Computed values

When orthorhombic InSn3Sb(101) in Imma, orthorhombic is calculated with r²SCAN+rVV10, the WF is 4.4 eV.
We ran r²SCAN on tetragonal Cr5Si3(211) in I4/mcm, tetragonal and found that its WF is 4.6 eV.
We ran r²SCAN on cubic Fe2RuPd(331) in Fm-3m, cubic and found that its WF is 4.6 eV.
We ran r²SCAN on orthorhombic CoNiGe(013) in Pnma, orthorhombic and found that its WF is 4.8 eV.
We ran r²SCAN on orthorhombic WCoBe(001) in Imma, orthorhombic and found that its WF is 4.5 eV.
When the (001) surface of CrTh2N3 in Immm is calculated with r²SCAN, the WF is 2.0 eV.
We ran r²SCAN+rVV10 on monoclinic CaMgAg2Bi2(111) in P2_1/m, monoclinic and found that its WF is 3.8 eV.
We ran r²SCAN on monoclinic CeSm2Ru2(111) in C2/c, monoclinic and found that its WF is 2.9 eV.
When monoclinic Zn2SnSb2(20-1) in C2/m, monoclinic is calculated with r²SCAN+rVV10, the WF is 4.7 eV.
When trigonal MnAl9Si2(01-14) in P-3m1, trigonal is calculated with r²SCAN, the WF is 4.2 eV.
When hexagonal YFe3Si2(21-32) in P6/mmm, hexagonal is calculated with r²SCAN, the WF is 4.0 eV.
When the (010) surface of ThMnSi2 in Cmcm is calculated with r²SCAN, the WF is 4.7 eV.
We ran r²SCAN on cubic Ni3SnN(111) in Pm-3m, cubic (no spin) and found that its WF is 4.8 eV.
We ran r²SCAN on monoclinic MnTc3O8(023) in C2/m, monoclinic and found that its WF is 5.5 eV.
When orthorhombic NaCdBi(013) in Pnma, orthorhombic is calculated with r²SCAN+rVV10, the WF is 3.9 eV.
When cubic HfCo2Be(210) in Fm-3m, cubic is calculated with r²SCAN, the WF is 4.0 eV.
We ran r²SCAN on orthorhombic CuMn2S3(130) in Ibam, orthorhombic and found that its WF is 5.9 eV.
We ran r²SCAN+rVV10 on α-RhBi2(100) (another cut) and found that its WF is 4.5 eV.
We ran r²SCAN on the (102) surface of FeGa in Pnma and found that its WF is 4.4 eV.
When tetragonal Rh2RuO6(110) in P4_2/mnm, tetragonal is calculated with r²SCAN, the WF is 6.2 eV.
When zeta-Ta4C3(10-14) in R-3m, rhombohedral is calculated with r²SCAN, the WF is 3.5 eV.
When the (10-10) surface of Mn3Ir in P63/mmc is calculated with r²SCAN, the WF is 4.3 eV.
When orthorhombic Ti4CoC2(023) in Cmcm, orthorhombic is calculated with r²SCAN, the WF is 3.9 eV.
We ran r²SCAN on tetragonal TcAl2(001) in I4/mmm, tetragonal and found that its WF is 3.5 eV.